DFT results

Calculations on a neutral silicon vacancy (VSi) in IrRhCuSi (F4̄3m, No. 216) (32-atom cell) with DFT (PBEsol) (remark: doubtful: the average over energy may be far from the value at the Fermi level itself, and can even change the other way) yield a density of states within about 0.4 eV of the Fermi level of 0.752 states/eV per atom. Calculations on a neutral In-on-Zr antisite in ZrInAl2 (I-4m2) (36-atom cell) with v2-sregTM yield a density of states within about 0.4 eV of the Fermi level of 0.346 states/eV per atom. Calculations on oxygen incorporated on the carbon sublattice (O_C) in CV₂ (P3̄m1, No. 164) (1 in 9) with DFT-LDA yield a density of states within about 0.4 eV of the Fermi level of 0.597 states/eV per atom. Calculations on Sr3Bi2O (Cmcm) with DFT (r2SCAN) yield a density of states within about 0.4 eV of the Fermi level of 0.178 states/eV per atom. Calculations on sodium incorporated on the vanadium sublattice (Na_V) in VRh₃ (Pm3̄m, No. 221) (1 in 8) with DFT (PBEsol) yield a density of states within about 0.4 eV of the Fermi level of 0.799 states/eV per atom. Calculations on a neutral phosphorus-on-palladium antisite defect (PPd) in Ba₈Pd₃P (R3̄m, No. 166) (24-atom cell) with DFT (PBEsol) yield a density of states within about 0.4 eV of the Fermi level of 0.825 states/eV per atom. Calculations on titanium incorporated on the uranium sublattice (TiU) in USbS (P4/nmm, No. 129) (1 in 8) with DFT-LDA yield a density of states within about 0.4 eV of the Fermi level of 1.760 states/eV per atom, a spin polarisation near the Fermi level of 66.39 %, a net spin moment of the cell of 16.38 μB and a largest spin moment on one atom of 1.919 μB. With HSE03, we obtain for Al4NPAs2 (Pmm2) a density of states within about 0.4 eV of the Fermi level of 0.018 states/eV per atom. Calculations on GeSi₁₂C₃ (Cm, No. 8) with DFT (r2SCAN) yield a density of states within about 0.4 eV of the Fermi level of 0.102 states/eV per atom. With LDA (VWN), we obtain for FeCoAl2 (I41/amd) a density of states within about 0.4 eV of the Fermi level of 0.806 states/eV per atom, a spin polarisation near the Fermi level of -31.46 % and a largest spin moment on one atom of 0.481 μB. Calculations on bismuth incorporated on the selenium sublattice (BiSe) in Cu₃SbSe₄ (P4̄3m, No. 215) (1 in 16) with r2SCAN+SOC yield a density of states within about 0.4 eV of the Fermi level of 0.394 states/eV per atom. Calculations on Ca3Mg3In8 (C2/m) with hybrid DFT (HSE06) yield a density of states within about 0.4 eV of the Fermi level of 0.297 states/eV per atom. Calculations on a neutral iron vacancy (VFe) (4-fold site) in MgFe₆P₄ (P6̄m2, No. 187) (33-atom cell) with hybrid DFT (HSE06) (remark: doubtful: the average over energy may be far from the value at the Fermi level itself, and can even change the other way) yield a density of states within about 0.4 eV of the Fermi level of 0.353 states/eV per atom. Calculations on gallium incorporated on the tungsten sublattice (GaW) (next to 6 Se) in TaWSSe₃ (P3m1, No. 156) (1 in 6) with rVV10 yield a density of states within about 0.4 eV of the Fermi level of 0.537 states/eV per atom. Calculations on a neutral hafnium-on-magnesium antisite defect (HfMg) in MgHfFe₄ (F4̄3m, No. 216) (24-atom cell) with DFT (r2SCAN) yield a density of states within about 0.4 eV of the Fermi level of 0.675 states/eV per atom, a spin polarisation near the Fermi level of -38.11 %, a net spin moment of the cell of 30.96 μB and a largest spin moment on one atom of 2.390 μB. Calculations on Al substituting for Ge (6-fold site) in V10Ge7 (P-31m) (7.14% Al) with HISS yield a density of states within about 0.4 eV of the Fermi level of 0.419 states/eV per atom.